First-principles data

| Crystal | Case | Functional | Remark | Spin-up minus spin-down s-electron count in the atomic PAW sphere [electrons] | p-electron spin moment of the atom within its PAW sphere [electrons] |
|---|---|---|---|---|---|
| InGaZnO4 (amorphous, quench rate = 270 K/ps) | O atom (neighbours In at 2.06 Å (which has 4 O), In at 2.09 Å (6 O), Zn at 2.14 Å (5 O); 3.47 Å from the defect) at an O vacancy with one H 3.0 Å away (charge 0; as H on metal; the missing O was bonded to 1 In, 1 Ga and 1 Zn; the metals nearest to the vacant site are Zn at 1.7 Å, In at 2.1 Å, Ga at 2.5 Å, Zn at 3.2 Å and Zn at 3.5 Å) | LAK on r2SCAN geometries | a learned potential made the glass; this form is never the stable one in HSE06 | 0.008 | 0.118 |
| amorphous In-Zn oxide (In:Zn = 1:2) | O atom (neighbours Zn at 2.00 Å (which has 3 O), In at 2.14 Å (5 O), In at 2.22 Å (5 O), Zn at 2.23 Å (5 O), Zn at 2.24 Å (5 O); 2.85 Å from the defect) at an O vacancy with one H 2.7 Å away (charge 0; as H on metal; the missing O was bonded to 1 In and 3 Zn; the metals nearest to the vacant site are Zn at 1.8 Å, Zn at 1.9 Å, Zn at 1.9 Å, In at 2.6 Å and In at 2.9 Å) | r²SCAN | a learned potential made the glass; it may ionize in a larger cell; this form is never the stable one in HSE06 | 0.004 | 0.040 |
| amorphous In-Ga-Zn oxide (In:Ga:Zn = 1:4:1) | O atom (neighbours Ga at 1.78 Å (which has 3 O), Ga at 1.85 Å (4 O); H at 2.20 Å; 2.04 Å from the defect) at an O vacancy with one H 3.7 Å away (charge 0; as H on metal; the missing O was bonded to 3 Ga; the metals nearest to the vacant site are Ga at 1.5 Å, Zn at 2.1 Å, Ga at 2.6 Å, Ga at 3.1 Å and In at 4.0 Å) | HSE06 on r2SCAN geometries | a learned potential made the glass; this form is never the stable one in HSE06 | 0.003 | 0.082 |
| amorphous 1:1:2 indium-gallium-zinc oxide | O atom (neighbours Ga at 1.86 Å (which has 4 O), Ga at 1.89 Å (3 O), Zn at 1.91 Å (4 O); 3.02 Å from the defect) at an O vacancy holding one H (charge 0; as H on metal; the missing O was bonded to 1 In, 1 Ga and 1 Zn; nearest metals In at 2.0 Å, Zn at 2.2 Å, Ga at 2.4 Å, Zn at 3.1 Å and Zn at 3.2 Å) | r²SCAN | a learned potential made the glass; it may ionize in a larger cell; this form is never the stable one in HSE06 | 0.006 | 0.031 |